Simulation summary

r²SCAN+DMFT at 600 K with a fixed double counting, paramagnetic predicts that Ti2Cu3TlS5 in Cmcm, orthorhombic (double counting: fixed, bands: r2scan, kelvin: 600) has a DMFT gap in the paramagnetic phase of 0.0 eV, a largest long-lived local moment along one axis in paramagnetic DMFT of 0.85 Bohr magnetons and a highest DMFT-calculated instantaneous local moment along the quantization axis of 1.58 Bohr magnetons.
PBEsol+DMFT at 600 K with a fixed double counting, paramagnetic gives Nb2FeCoTe4 in P3m1, trigonal (double counting: fixed, kelvin: 600) a DMFT gap in the paramagnetic phase of 0.0 eV, a m*/m_DFT from DMFT of 1.80, a DMFT Sommerfeld coefficient C_el/T per formula unit of 20.1 mJ/(mol K²), a largest long-lived local moment along one axis in paramagnetic DMFT of 0.80 Bohr magnetons and a highest DMFT-calculated instantaneous local moment along the quantization axis of 1.88 Bohr magnetons.
r²SCAN+DMFT at 600 K with U = 6.2 eV and a fixed double counting, paramagnetic predicts that Ni3Fe2MgSb3 in Imm2, orthorhombic (u: 6.2, double counting: fixed, bands: r2scan, kelvin: 600) has a DMFT gap in the paramagnetic phase of 0.0 eV, a largest long-lived local moment along one axis in paramagnetic DMFT of 2.70 Bohr magnetons and a highest DMFT-calculated instantaneous local moment along the quantization axis of 2.87 Bohr magnetons.
PBEsol+DMFT at 600 K with a fixed double counting, paramagnetic gives TaNb4Mn4P4 in I4/m (double counting: fixed, bands: pbesol, kelvin: 600) a DMFT gap in the paramagnetic phase of 0.0 eV, a m*/m_DFT from DMFT of 1.69, a DMFT Sommerfeld coefficient C_el/T per formula unit of 44.8 mJ/(mol K²), a largest long-lived local moment along one axis in paramagnetic DMFT of 0.78 Bohr magnetons and a highest DMFT-calculated instantaneous local moment along the quantization axis of 2.16 Bohr magnetons.
PBEsol+DMFT at 600 K with a fixed double counting, paramagnetic predicts that AlFe2ThC in Cmcm, orthorhombic (double counting: fixed, bands: pbesol, kelvin: 600) has a DMFT gap in the paramagnetic phase of 0.0 eV, a m*/m_DFT from DMFT of 2.50, a DMFT Sommerfeld coefficient C_el/T per formula unit of 55.7 mJ/(mol K²), a largest long-lived local moment along one axis in paramagnetic DMFT of 1.00 Bohr magnetons and a highest DMFT-calculated instantaneous local moment along the quantization axis of 2.02 Bohr magnetons.
PBEsol+DMFT at 600 K with a fixed double counting, paramagnetic gives InV2Ti in Fm-3m, cubic (double counting: fixed, bands: pbesol, kelvin: 600) a DMFT gap in the paramagnetic phase of 0.0 eV, a m*/m_DFT from DMFT of 2.35, a DMFT Sommerfeld coefficient C_el/T per formula unit of 36.8 mJ/(mol K²), a largest long-lived local moment along one axis in paramagnetic DMFT of 1.60 Bohr magnetons and a highest DMFT-calculated instantaneous local moment along the quantization axis of 2.50 Bohr magnetons.
PBEsol+DMFT at 600 K with a fixed double counting, paramagnetic gives Fe2TcB in Cmcm, orthorhombic (double counting: fixed, bands: pbesol, kelvin: 600) a DMFT gap in the paramagnetic phase of 0.0 eV, a m*/m_DFT from DMFT of 2.76, a DMFT Sommerfeld coefficient C_el/T per formula unit of 57.7 mJ/(mol K²), a largest long-lived local moment along one axis in paramagnetic DMFT of 1.08 Bohr magnetons and a highest DMFT-calculated instantaneous local moment along the quantization axis of 2.03 Bohr magnetons.
r²SCAN+DMFT at 600 K with a fixed double counting, paramagnetic predicts that Ga6MnV11N6 in P31m, trigonal (double counting: fixed, bands: r2scan, kelvin: 600) has a DMFT gap in the paramagnetic phase of 0.0 eV, a largest long-lived local moment along one axis in paramagnetic DMFT of 2.46 Bohr magnetons and a highest DMFT-calculated instantaneous local moment along the quantization axis of 2.98 Bohr magnetons.